According to HSE, vacant O site in amorphous InGaZnO₄ (270 K/ps quench) (168-atom sample no. 3, Fermi level at the conduction band minimum, against ½O2) (remark: a learned potential made the glass; not checked against measurements; corrected for the glass's own relaxation) has a formation energy of the most stable site plus percolation barrier for migration, charge +2 of 3.65 eV.